## In vacancy near the interface of In0.5Ga0.5As strained in-plane to the InP(001) lattice, 0.8 Å into the InP from interface 1, at a site bonded to 2 As + 2 P, Fermi level at the VBM of In0.5Ga0.5As, against tetragonal In
DFT-HSE06 results
remark: one site in one model; the defect moves or rebonds away from this site; not converged with the cell's size; a hybrid's energy for a metal is a doubtful reference; not checked against measurements
E^f (q = +1): 2.90 eV

## clean Ge(001)-2×1, reaction H2S(g) → SH* + H* (dissociative adsorption) at neighbouring atoms of two dimers in one row (bare Ge and bare Ge), 2.56 nm² cell
RPBE//r²SCAN+rVV10 results
remark: not checked against measurements
pre-reaction adsorption energy, negative when bound: -0.26 eV
overall reaction energy, from the separated reactants to the product: -0.84 eV

## adsorbed Ru cluster of 5 atoms on alpha-cristobalite SiO2 (101) having 4.9 NH2 sites per nm², lowest-energy geometry found, no chemical reaction with the support
r²SCAN+rVV10 results
remark: this method missed its lab check; may include a change of the surface itself; an atom lies within the surface; includes a change of depth between the clusters; rests on an intact structure that is metastable against reacting with the surface; the program warned about an electronic state; the surface is metastable, as it has a lower form
energy to remove one atom from the cluster as an isolated adatom: 3.17 eV

## W [Im-3m, no. 229], solute element Mn at the (110)-oriented free surface, surface: vicinal (5 4 -1), unreconstructed, step direction: [1-11], terrace width: 11.6 Å, coverage: 1 Mn per 8.2 Å of step, site: step-attached adatom
DFT-PBEsol results
height relative to the unrelaxed step edge: -0.25 Å
lateral offset from the unrelaxed step edge toward the lower terrace: 2.41 Å
d_min(Mn-W): 2.50 Å

## YAl3N4 [Cm, no. 8], K_i center, ordered alloy, at the chemical-potential limit that minimizes the defect formation energy, μ_K = 0 eV referenced to the element
r²SCAN with HSE06 band edges results
remark: a lower state may be missing; not checked against measurements
formation energy at the VBM for charge state -1: 8.29 eV
formation energy at the VBM for charge state -2: 12.26 eV

## In-Ga-Zn oxide (amorphous, 4:2:3 metal atomic ratio), O atom (neighbours Ga at 1.86 Å (which has 4 O), Ga at 1.88 Å (5 O), Zn at 2.04 Å (5 O), Ga at 2.31 Å (5 O)), defect-free, melt-quenched sample 6, broadened by 1 eV, energy scale aligned to the experimental peak of ZnO
r²SCAN with half a core hole results
remark: not checked against measurements; a learned potential made the glass
X-ray absorption cross-section σ at O K-edge peak 1 of 2: 1.29 Mb
maximum cross-section σ_max of O K-edge absorption peak 2 of 2: 1.03 Mb

## amorphous gallium-zinc oxide (1:5 Ga:Zn), O atom (bonded to 4 Zn; 2.83 Å from the defect) at an O vacancy holding one H (charge +1; as H on metal; the missing O was bonded to 5 Zn; nearest metals Zn at 2.1 Å, Zn at 2.1 Å, Zn at 2.4 Å, Zn at 2.4 Å and Zn at 2.8 Å)
LAK on r²SCAN geometries results
remark: such values missed their lab check; a learned potential made the glass
C_Q(¹⁷O): 2.52 MHz

## TaP [I4_1md, no. 109], cleavage along the (100) plane, NbAs-type structure, a cut that shares one atomic plane's atoms between the two sides, with P outermost on one side and Ta and P on the other
DFT-r2SCAN results
remark: r2SCAN probably overstates the clean faces' magnetism
maximum local magnetic moment at a rigid opening of 1.9 Å: 0.31 μ_B
maximum local magnetic moment at a rigid opening of 2.6 Å: 0.45 μ_B
maximum local magnetic moment at a rigid opening of 3.6 Å: 0.48 μ_B
maximum atomic moment m_max in the large-separation limit of rigid cleavage: 0.50 μ_B

## Ca-Nb co-doped h-BN-like GaN (16.7% Ca, 8.33% Nb of cation sites), constrained to be planar, fully relaxed, single Ga36Ca8Nb4N48 SQS
r²SCAN+rVV10 results
mean Bader charge on Ga atoms: 1.66 e
mean Bader charge on Ca atoms: 1.43 e
mean Bader charge on Nb atoms: 2.37 e
mean Bader charge on N atoms: -1.68 e

## Pd atom inserted into amorphous Cu50Zr50, starting positions at the largest voids, after relaxation, mean over sites
DFT-r2SCAN results
remark: this method missed its lab check; a learned potential made the glass; other atoms move most in some hops; single hops understate the barrier to diffusion
energy barrier of the most facile single hop: 0.65 eV

## TiC [Fm-3m, no. 225], vacancy-assisted tin migration, C sublattice, paired with V_C, rich limits at the elemental references or the onset of spontaneous vacancy formation, other compounds not considered
DFT-r2SCAN results
remark: this method missed its lab check; diffusion in real samples may be far faster
Ti-rich activation energy for diffusion via equilibrium vacancies: 2.78 eV
C-rich activation energy for diffusion via equilibrium vacancies: 3.59 eV

## Ta2N [P-31m, no. 162], vacancy-assisted hafnium migration, substitutional on the Ta site, paired with V_Ta
optB86b-vdW on r²SCAN geometries results
remark: the same calculation in r2SCAN missed its lab check
Q at fixed vacancy concentration: 3.55 eV

## fluorinated hexagonal (wurtzite) ZnO(10-10) with a surface F density of 11.9 nm⁻², S atom (bonded to H and C, and to Zn of the surface) of intact adsorbed EtSH, areal coverage of 0.75 per square nanometer
r²SCAN on r²SCAN+rVV10 geometries results
remark: the surface is metastable, as it has a lower form; a bond of the surface opens
ground-state partial charge on S from Bader analysis: -0.02 e
final-state partial charge on S from Bader analysis, including the charge of the core hole: -0.07 e
adsorbate Bader electron gain in the core-hole state (overstates charge transfer): 0.23

## GaAlSb2 [P-4m2], Zn on Ga's site, an ordered alloy
DFT-HSE06 results
distance between Zn and its nearest neighbor Sb in the -1 charge state: 2.63 Å
displacement of Zn from the lattice site in charge state -1: 0.01 Å

## Al3Hf [I4/mmm, no. 139], freestanding (001) thin film (t = 1.99 nm), tI8 D0₂₂ lattice, 9 layers thick, both surfaces Al-terminated, at 300 K, conduction along [110]
PBEsol on rescaled r²SCAN geometries results
remark: not checked against measurements
G_ball/W: 10.2 G₀/nm
conductance per unit cross-section in the ballistic limit: 0.398 ×10¹⁵ S/m²
ballistic conductance per area normalized to the bulk value: 0.861
relative conductivity σ/σ_bulk (constant-τ approximation, same τ for both): 0.617

## surface reaction CH2N* → CH2* + N* over θ-CuAl2(101) (Al/Cu termination)
harmonic transition-state theory on optB88-vdW//rev-vdW-DF2 results
remark: the same calculation in rev-vdW-DF2 missed its lab check on barriers; the surface itself rearranges; a lower minimum than the products' lies just after the saddle
300 °C reverse rate constant per site at unit coverages, log10(k/s⁻¹): -2.2

## Zn_Hf in free-standing monolayer 1T-HfS2
r²SCAN+rVV10 results
remark: not checked against measurements
formation energy when neutral (from hcp Zn and hcp Hf): 5.75 eV

## non-crystalline InGaZnO4 carrying 6.9 OH per nm² of surface, C atom (bonded to 3 H and Pt; one of 3 alike) of intact adsorbed Pt(MeCp)Me3, areal coverage of 0.86 per square nanometer
HSE06 ΔSCF on r²SCAN+rVV10 geometries results
remark: its lab check passed, but had no case like this; one small patch, and a learned potential made the glass; the surface is metastable, as it has a lower form; partly dissociated, with a bond stretched by over 18%; a bond of the surface opens
C 1s BE (vs. E_vac of the adsorbate-free surface, one-point calibration to experiment): 288.93 eV

## clean Ir(111), band of the rock of CH3 bonded to N (the highest in wavenumber of 3 such; one mode per cell) at the reacting site before the step NMe2* + H* → HNMe2 (earlier: HNMe2 dissociates at a bond to H), 1.0 nm² surface cell
r²SCAN+rVV10 results
remark: not checked against measurements
IR intensity per cell with the field normal to the surface: 1.4 km/mol

## CoCl2(10-14) with one added CoCl2 unit, reaction Co(C2H5)* + Cl* + C2H6(g) → Co(C2H5)2* + HCl(g) at the added Co atom (originally bonded to 4 Cl), 1.49 nm² supercell
rev-vdW-DF2//r²SCAN+rVV10 results
remark: not checked against measurements; another spin state is close in energy; its electronic state is in doubt
reaction energy of the ligand uptake step: 1.40 eV

## Ru(C6H6)(tmm) adsorbed on Ru(0001) precovered with 10.1 H per nm², 1.59 nm² cell, tmm: trimethylenemethane
rev-vdW-DF2 results
remark: the search may have missed a lower arrangement of the layer
sum of net atomic Bader charges over the adsorbate: -0.14 e
ΔWF on adsorption: -0.82 eV
harmonic ν_max of the adsorbate: 3116 cm⁻¹

## MoCp(CO)2(NO) adsorbed on Mo(321) precovered with 10.8 H per nm², supercell area of 1.67 nm²
rev-vdW-DF2 results
remark: an adsorbed state may be short-lived
intramolecular C–O bond length of the adsorbed species: 1.40 Å
intramolecular Mo–N bond length of the adsorbed species: 2.09 Å
intramolecular N–O bond length of the adsorbed species: 1.44 Å

## reaction NiCp(NO)* → Ni(cyclo[CCHCHCHCH])(NO)* + H* on Ni/Si-terminated NiSi(111) precovered with 2.6 N(CH3)2 per nm², supercell area of 1.16 nm²
harmonic transition-state theory on optB88-vdW//rev-vdW-DF2 results
remark: the same calculation in rev-vdW-DF2 missed its lab check on clean surfaces' barriers; the layer rearranges into a higher form than its reference, and a lower one may exist; a lower path may have been missed; may be too fast, as any rise to the separated fragments isn't counted
log₁₀ of the reaction probability per gas-surface collision at 300 °C, without blocking by the layer: 0.0

## θ-Al2O3 [C2/m], N on O's site next to interstitial H, in its lowest form at each charge
DFT-HSE06 results
remark: not checked against measurements
change in defect formation energy at -1.5% volumetric strain under hydrostatic deformation, charge state 0: 72 meV
change in defect formation energy at +1.5% volumetric strain under hydrostatic deformation, charge state 0: -69 meV
ΔE_form (-2% biaxial strain, (001) plane, q = 0): 182 meV
ΔE_form (+2% biaxial strain, (001) plane, q = 0): -139 meV
formation energy change ΔE_form of the defect in charge state 0 (uniaxial stress ∥ [100], -1% strain): 39 meV
formation energy change ΔE_form of the defect in charge state 0 (uniaxial stress ∥ [100], +1% strain): -37 meV

## wurtzite GaN, Sn_Ga–B_Ga, defect charge +1, C1 point symmetry
RPBE at r²SCAN's lattice results
average B–N bond length over 3 bonds to the defect B: 1.641 Å

## monoclinic HfO2 [P21/c], vacancy of O next to interstitial H, on the O site with 4 Hf neighbours at a mean 2.20 Å, net spin 1 μB at charge 0 and 0 μB at charge -1, in a metastable form at charge 0
DFT-r2SCAN results
remark: one charge is never the lowest (negative U); the host also self-traps holes; such energies were too low in their lab check
classical (Franck-Condon) emission energy for radiative hole capture at charge -1: 2.52 eV

## wurtzite AlN [P63mc], Mg on Al's site next to a vacancy of N, charge +1, spin 1/2, about Cs symmetry, nucleus: Al with 4 N at 1.87 to 1.92 Å, 2.98 Å from the atom with the most spin, mean of 2 alike
DD-PBE0 on HSE06 geometries results
remark: the isotropic part lacks core polarization
isotropic hyperfine parameter a for ²⁷Al: 6.91 MHz
²⁷Al dipolar hyperfine coupling b (A∥ = a_iso + 2b): 0.56 MHz

## aqueous cleavage of the Sn-O bond of Sn(OH)3-OIn(OH)2(H2O) (a cluster model of an oxide of In, Ga, Zn or Sn, such as IGZO or ITO) by oxalic acid, with 3 extra explicit water molecules and 1 M etchant, route where the new group first attaches to the metal
ωB97M-V/SMD//B3LYP-D4 results
remark: this method missed its lab check; the metal has fewer neighbors than in many solids, so may react far more easily than its film; the metal may hold too few waters; ωB97M-V's barriers on metals are below measured ones; forms with a further bridge, which can be much lower, were left out
log10(k_Eyring/s⁻¹) per bond at 25 °C with 1 mol/L etchant: 0.6

## amorphous gallium-zinc oxide (1:1 Ga:Zn), O atom (bonded to 1 Ga and 3 Zn at 1.86 to 2.25 Å), no defects, quench #7
LAK on r²SCAN geometries results
remark: such values missed their lab check; a learned potential made the glass
C_Q(¹⁷O): 2.20 MHz

## 4H-SiC, V_Si–S_C, on a hexagonal Si lattice site and a quasi-cubic C lattice site, total spin moment 1 μB in the +1 charge state and 2 μB in the 0 charge state
HISS results
remark: the spin is unsure; may be a broken-symmetry spin state; this method missed its lab check
E(0/+) - E_VBM: 1.77 eV
E_CBM - E(0/+): 1.91 eV

## gaseous Zn(OEt), name: ethoxozinc
binary-encounter-Bethe (BEB) theory on G0W0 levels//ωB97X-D3(BJ) results
remark: this method missed its lab check
maximum total EI cross section: 11.0 Å²

## substitutional Cl on the O site in amorphous In-Ga-O (In:Ga = 1:2), O site, first coordination shell in the undefected structure: 2 Ga (1.94, 1.97 Å) + 1 In (2.19 Å)
DFT-HSE06 results
remark: a learned potential made the glass; not checked against measurements; one site in one model
Fermi level, counted upwards from the conduction band minimum, at which the ion takes two electrons and parts into a neutral O vacancy and a distant ion (charge +1): 0.87 eV